Computed values

At the r2SCAN meta-GGA level, CuGePSe (space group R3m) shows a computed E<sub>g</sub> of 0.00 eV. According to HSE06 hybrid DFT, CsRb3Au4 (space group R-3m) has a computed E<sub>g</sub> of 0.55 eV. At the HSE06 hybrid DFT level, rhombohedral As<sub>3</sub>AuTh<sub>4</sub> (space group R-3m, No. 166) shows a computed E<sub>g</sub> of 0.00 eV. At the r2SCAN meta-GGA level, Be2InSi2N5 (space group P63mc) shows a computed E<sub>g</sub> of 1.46 eV. According to HSE06 hybrid DFT, orthorhombic AlF<sub>7</sub>Pb (space group Imma, No. 74) has a computed E<sub>g</sub> of 5.46 eV. In the lab, FRb (NaCl structure, Fm-3m) shows a band gap of 10.3 eV. According to HSE06 hybrid DFT, tetragonal FRb (space group I4<sub>1</sub>/amd, No. 141) has a computed E<sub>g</sub> of 7.64 eV. According to HSE06 hybrid DFT, triclinic Mg<sub>2</sub>NNbO<sub>5</sub>Ti (space group P-1, No. 2) has a computed E<sub>g</sub> of 4.28 eV. According to r2SCAN+rVV10, rhombohedral C<sub>3</sub>NY<sub>8</sub> (space group R-3m, No. 166) has a computed E<sub>g</sub> of 0.00 eV. According to r2SCAN+U, monoclinic Nb<sub>2</sub>O<sub>4</sub>Ti (space group C2/m, No. 12) has a computed E<sub>g</sub> of 0.00 eV. According to HSE06 with spin-orbit coupling, tetragonal AsBSi<sub>2</sub> (space group I-42d, No. 122) has a computed E<sub>g</sub> of 0.58 eV. According to r2SCAN meta-GGA, PtInSi2 (space group P21/c) has a computed E<sub>g</sub> of 0.00 eV. According to r2SCAN meta-GGA, tetragonal FeN<sub>3</sub>Re<sub>2</sub> (space group P4/mmm, No. 123) (no spin) has a computed E<sub>g</sub> of 0.00 eV.